Simulation summary

## one excess H₂O, molecular or hydrolysed into two hydroxyls, in a-GaZnO (Ga:Zn = 1:1), at a site beside a void where it rests at charge 0 as two hydroxyls, with O bonded to Zn at 2.01 Å, Zn at 2.04 Å, Zn at 2.07 Å, and O bonded to Zn at 1.95 Å, Zn at 1.97 Å, Zn at 2.15 Å
DD-PBE0 results
remark: a learned potential made the glass; not checked against measurements, and a related check on crystals missed; one site in one model; includes a lasting rearrangement of the glass
energy as two hydroxyls less that as the whole molecule: -0.92 eV

## GaN, Ta interstitial (Taᵢ), M_tot = 0 μ_B at q = +3, M_tot = 1 μ_B at q = +2
DD-r2SCAN results
remark: the same atoms are lower as another defect; other motions may carry the capture; such barriers missed their lab check, and real ones can be far lower
Marcus capture barrier (hole capture at charge +2): 1.14 eV

## clean (111) surface of copper, C atom (in a molecule with no bond to the surface; bonded to H and 2 C; one of 6 alike) of intact adsorbed benzene, at a coverage of 1.14/nm²
PBEsol ΔSCF on r2SCAN+rVV10 geometries results
remark: not checked against measurements; a charge-transfer final state, so the main line may lie higher
core-level C 1s binding-energy shift (relative to C bonded to H and 2 C in gaseous C6H6, after adding the adsorbate-free surface's work function): -1.05 eV

## beta-Ga₂O₃ in C2/m, Al–O complex (Al(Ga)–Oᵢ), charge +1, at a 6-fold site of Ga and a 3-fold site of O, C1 symmetry, local vibrational mode: the only one, mainly a stretch of O-O
DFT-r2SCAN results
remark: its lab check passed, but had no case like this
harmonic wavenumber: 1167 cm-1
harmonic wavenumber (¹⁸O in place of ¹⁶O at the defect's O): 1133 cm-1
harmonic wavenumber (¹⁸O in place of ¹⁶O at an O 1.33 Å from the defect's O): 1136 cm-1

## hexagonal La₂O₃ in P-3m1, C at the O position (CO), M_tot = 1 μ_B at q = -1, M_tot = 0 μ_B at q = -2
DFT-r2SCAN results
remark: such barriers missed their lab check, and real ones can be far lower
classical capture barrier from the configuration-coordinate curves (electron capture at charge -1): 0.14 eV
Marcus capture barrier (electron capture at charge -1): 0.13 eV

## the transition state in the aqueous cleavage of the Ta-O bond of TaO(OH)2-OTaO(OH)2 (a cluster model of Ta2O5) by OH⁻, no further explicit waters, etchant at 1 mol/L, hydrolysis; at this point: Ta-O breaks
ωB97M-V/SMD//B3LYP-D4 results
Ta-O Wiberg bond order (bond to the leaving group): 0.07
intrinsic atomic orbital charge on the central Ta: 1.96 e
intrinsic atomic orbital charge on the leaving O: -0.88 e

## ferroelectric NbLiO₃ in R3c, vanadium at the Li position
DFT-r2SCAN results
remark: this charge state isn't settled
distance from the V atom to its nearest neighbour, O (charge +4): 1.77 Å
displacement of the V atom from the lattice site (charge +4): 0.04 Å
distance from the V atom to its nearest neighbour, O (charge +3): 1.79 Å
displacement of the V atom from the lattice site (charge +3): 0.12 Å
distance from the V atom to its nearest neighbour, O (charge +2): 1.94 Å
displacement of the V atom from the lattice site (charge +2): 0.14 Å

## gaseous TiCl(OEt), name: chloro(ethoxo)titanium
G0W0@ωB97X-D3(BJ)//ωB97X-D3(BJ) results
remark: not checked against measurements
binding energy of occupied level 1 (counted from the highest, with levels of like energy grouped): 7.4 eV
binding energy of occupied level 2 (counted from the highest, with levels of like energy grouped): 8.7 eV
binding energy of occupied level 3 (counted from the highest, with levels of like energy grouped): 10.9 eV
binding energy of occupied level 4 (counted from the highest, with levels of like energy grouped): 10.9 eV
binding energy of occupied level 5 (counted from the highest, with levels of like energy grouped): 11.3 eV
binding energy of occupied level 6 (counted from the highest, with levels of like energy grouped): 11.3 eV

## Ru(0001) surface with a 1/4 ML p(2×2) oxygen adlayer in hcp hollow sites, surface Ru atom (bonded to 9 Ru, and to O of the adsorbate; 1.2 Å below the adsorbate-free surface's top heavy atom) beside intact adsorbed SiMe3(OH), at a coverage of 0.99/nm²
r2SCAN on r2SCAN+rVV10 geometries results
Bader charge of Ru (ground state): 0.15 e
Bader charge of Ru (with the core hole, counting its charge): -0.14 e

## reaction Si₂H₆* → SiH₃SiH₂* + H* on Si-terminated tetragonal MoSi₂(112) precovered with 9.7 CO per nm², slab cell with a surface area of 1.24 nm²
harmonic transition-state theory on rev-vdW-DF2 results
remark: this method missed its lab check on clean surfaces' barriers; the surface itself rearranges; the layer has a lower arrangement that the search missed; the layer rearranges into a higher form than its reference, and a lower one may exist; may include a further rebuilding of the surface; a lower path may have been missed
log10 of the forward rate constant in s⁻¹ (200 °C): -12.6
log10 of the forward rate constant in s⁻¹ (300 °C): -8.3
log10 of the forward rate constant in s⁻¹ (400 °C): -5.3

## the transition state for diffusion of O into the Ir(100) surface, 1.7 O atoms/nm², between its most stable site up to 2.15 Å deep and that 2.15 to 4.3 Å deep
rev-vdW-DF2 results
remark: the real surface reconstructs, unlike this one; the saddle leads to a state with a displaced host atom
vibrational frequency of O in the fixed host (lower of two modes across the path): 389 cm⁻¹
vibrational frequency of O in the fixed host (higher of two modes across the path): 521 cm⁻¹

## α-cristobalite SiO₂(101) with a single-silanol density of 4.9 nm⁻², band of the O-H stretch of weakly hydrogen-bonded OH bonded to Si (the higher in wavenumber of 2 such; 2 modes per cell) at the reacting site before the step O-H* + Hf(NEt2)4 → O-Hf(NEt2)3* + HNEt2, 1.6 nm² per periodic cell
DFT-PBEsol results
remark: not checked against measurements
infrared intensity (per cell, field normal to the surface): 3.4 km/mol

## GaMe3 adsorbed on bare tetragonal SrTiO3(001), TiO2-ended, molecular adsorbate, areal density 0.83 nm⁻²
r2SCAN+rVV10 results
remark: not checked against measurements; the real surface's reconstruction is left out
adsorption energy (negative if bound): -1.56 eV

## amorphous Ga-Zn oxide (Ga:Zn = 1:5), O atom (neighbours Ga at 1.90 Å (which has 4 O), Ga at 2.02 Å (5 O), Zn at 2.06 Å (4 O), Zn at 2.12 Å (4 O); 3.36 Å from the defect) at an O vacancy (charge +2; the missing O was bonded to 1 Ga and 2 Zn; nearest metals Zn at 1.8 Å, Zn at 1.8 Å, Ga at 2.9 Å, Zn at 3.1 Å and Zn at 3.5 Å)
DFT-r2SCAN results
remark: not checked against measurements; a learned potential made the glass; without the cell's charged background, about 0.2 eV higher per unit of positive charge; with the core hole its sign may differ
initial-state O 1s binding-energy shift (relative to its element's mean in the defect-free film): 0.51 eV
initial-state O 1s binding-energy shift (relative to the same atom without the defect): 0.92 eV

## Si vacancy with added 2 H near the interface of pseudomorphic Si0.75Ge0.25 on Si(001), 3.4 Å deep in Si, measured from interface 1
DFT-HSE06 results
remark: one site in one model
net spin moment (charge state -2): 0.00 μB

## zinc-blende GaP in F-43m, Te on P's site next to Zn on Ga's site, in its lowest form at each charge
DFT-HSE06 results
remark: not checked against measurements
change in formation energy at a hydrostatic volume change of -1.5% (charge 0): 120 meV
change in formation energy at a hydrostatic volume change of +1.5% (charge 0): -117 meV
change in formation energy at -2% biaxial strain in the (001) plane in the most favourable orientation (charge 0): 178 meV
change in formation energy at +2% biaxial strain in the (001) plane in the most favourable orientation (charge 0): -183 meV
change in formation energy at -1% strain under uniaxial stress along [110] in the most favourable orientation (charge 0): 41 meV
change in formation energy at +1% strain under uniaxial stress along [110] in the most favourable orientation (charge 0): -47 meV

## clean (110) surface of molybdenum, band of the bend of CH bonded to two C and Co (mixed with the C-C stretch of CH bonded to two C and Co; the 3rd highest in wavenumber of 6 such; 2 modes per cell) at the reacting site after the step CoCp(CO)2 → Co(C5H5)(CO)* + CO*, 1.1 nm² per periodic cell
rev-vdW-DF2 results
remark: such values missed their lab check in r2SCAN+rVV10; the product may have lower forms
harmonic wavenumber (intensity-weighted mean): 1034 cm-1

## rutile GeO2 in P42/mnm, Cr on Ge's site, in its lowest form at each charge
DD-r2SCAN results
remark: the supercell may bias an open shell's anisotropy; not checked against measurements
lowest principal value of the elastic dipole (positive if it expands the crystal) (charge 0): 0.0 eV
middle principal value of the elastic dipole (positive if it expands the crystal) (charge 0): 0.4 eV
highest principal value of the elastic dipole (positive if it expands the crystal) (charge 0): 2.8 eV

## ordered Hf₀.₅Zr₀.₅O₂ in Pc, Al–La complex (AlHf–LaHf), polar orthorhombic phase, Hf and Zr in alternate (001) planes, charge -1, spin 1/2, about C1 symmetry, nucleus: Al with 6 O at 1.88 to 2.02 Å, part of the defect, 1.88 Å from the atom with the most spin
DFT-HSE06 results
remark: this charge is never the stable one; the isotropic part lacks core polarization
isotropic ²⁷Al hyperfine coupling a: -30.6 MHz
axial ²⁷Al hyperfine coupling b (A∥ = a + 2b): 0.87 MHz

## added Sn atom in a-Ta₂O₅, lowest-energy site per supercell, averaged over supercells
DFT-r2SCAN results
remark: not checked against measurements; a learned potential made the glass
transition level above valence band (+4/+2): 1.58 eV

## InP, P–Se complex (PIn–SeP), charge +1, C3v symmetry, atom: the defect's P, with 3 P as neighbours
DFT-r2SCAN results
single-atom (Einstein) wavenumber (stiffest axis, with all other atoms held): 296 cm-1
single-atom (Einstein) wavenumber (middle axis, with all other atoms held): 296 cm-1
single-atom (Einstein) wavenumber (softest axis, with all other atoms held): 258 cm-1

## MgO, Sc–vacancy complex (ScMg–VO), charge 0, spin 1/2, about C2v symmetry, nucleus: O with 5 Mg at 2.03 to 2.14 Å and 1 Sc at 2.21 Å, 2.21 Å from the atom with the most spin, mean of 2 alike
r2SCAN on HSE06 geometries results
remark: in a test radical the isotropic part was over 25% off the all-electron value
isotropic ¹⁷O hyperfine coupling a: -15.5 MHz
axial ¹⁷O hyperfine coupling b (A∥ = a + 2b): -5.59 MHz

## sapphire (Al₂O₃), Ge–Ge complex (GeAl–GeAl), minimum-energy configuration at every charge state
DFT-r2SCAN results
remark: not checked against measurements
relaxation volume (charge 0): 13.1 Å³
slope of the formation energy with tensile biaxial strain in the (001) plane (charge 0): -386 meV/%
slope of the formation energy with tensile strain under uniaxial stress along [100] (charge 0): -136 meV/%

## cleavage of the Al(C₂H₅)–dmap bond of adsorbed Al(C₂H₅)(dmap) on the Al-terminated (10-11) surface of Ni₂Al₃, dmap: 1-dimethylamino-2-propoxide
r2SCAN+rVV10//rev-vdW-DF2 results
remark: this method puts whole depositions too far uphill
reaction energy (each species adsorbed separately): -0.19 eV

## SiH2I2 adsorbed on bare GaAs(110), coverage 0.74 per nm², intact
ωB97M-V//r2SCAN+rVV10 results
remark: the same calculation in r2SCAN+rVV10 missed its lab check; at best metastable, as a reacted form is lower in r2SCAN+rVV10
adsorption energy (negative if bound): -0.96 eV

## H interstitial in amorphous Ga-Zn-O (Ga:Zn = 2:1), averaged across sites
HSE06 + transition-state theory with r2SCAN prefactors results
remark: a learned potential made the glass; not checked against measurements
log10 of the lowest-barrier hop's rate per second (charge -1, from H on metal to a hydroxyl, at 250 °C): -1.2

## reaction WH2Cp2(g) + 4 H2(g) → W(s) + 5 C2H4(g)
RPBE//rev-vdW-DF2 results
remark: this method missed its lab check, putting depositions too far uphill
electronic reaction energy: -1.38 eV
reaction free energy with each gas at 1 bar (200 °C): -1.59 eV
reaction free energy with each gas at 1 bar (300 °C): -1.77 eV
reaction free energy with each gas at 1 bar (400 °C): -1.93 eV

## beta-Si₃N₄ in P6₃/m, Mg–Si complex (MgSi–SiN), on N bonded to 3 Si at 1.74 Å on average, magnetization 0 μB per cell at charge -1 and 1 μB per cell at charge -2, not the lowest-energy form at charge -1
HISS results
remark: from an extrapolated curve; such barriers missed their lab check, and real ones can be far lower
classical capture barrier from the configuration-coordinate curves (electron capture at charge -1): 0.07 eV

## HF-mediated Y–O bond scission in the Y₂O₃ model cluster YCl₂(H₂O)-OY(OH)₂(H₂O) in water, 3 additional explicit water molecules, 1 M etchant, pathway in which the metal first binds the incoming group
ωB97M-V/SMD//B3LYP-D4 results
remark: this method missed its lab check; includes the metal's uptake of water; the metal may hold too few waters; forms with a further bridge, which can be much lower, were left out
electronic energy of the intermediate relative to the separated reactants (with the bond whole and a new group other than water on the metal): -215.3 kJ/mol
electronic energy of the second transition state relative to the separated reactants (Y-O breaks): -160.2 kJ/mol

## CH₂* → CH* + H* step on a RhSi(011) surface (MnP type, b < a < c) terminated by Si and precovered with 12.6 Si atoms per nm², slab cell with a surface area of 1.58 nm²
r2SCAN+rVV10//rev-vdW-DF2 results
remark: the same calculation in rev-vdW-DF2 missed its lab check on clean surfaces' barriers; the search may have missed a lower arrangement of the layer
activation barrier from the adsorbed reactant: 1.48 eV
reverse activation barrier from the separately adsorbed products: 2.03 eV
energy of the transition state less that on the clean surface, both relative to the gas: -0.77 eV

## interfacial H at coincident Cu(111)/W(110), A = 1.11 nm² per solute, coincidence lattice of 10:8 surface meshes, azimuthal rotation 5.3°, W strained by -0.3% and -2.3%
DFT-PBEsol results
remark: the same calculation in r2SCAN missed its lab check; an idealized interface, with no sites tried inside the W; the conductor would break within itself first
Rice-Wang change in the work of separation per solute atom (negative if embrittling) (solute on the W fracture surface): -0.82 eV

## an O vacancy near the interface of Si2N2O on Si(001), 1.9 Å into the amorphous Si2N2O from interface 1, at a site bonded to 2 Si
DFT-HSE06 results
remark: one site in one model; one charge is only metastable; this method missed its lab check
transition level above valence band of Si (+2/0): -0.79 eV
transition level below conduction band of Si (+2/0): 1.91 eV
transition level above valence band of amorphous Si2N2O (+2/0): 0.78 eV
transition level below conduction band of amorphous Si2N2O (+2/0): 4.23 eV
transition level above valence band of Si (+1/0): -2.06 eV
transition level below conduction band of Si (+1/0): 3.19 eV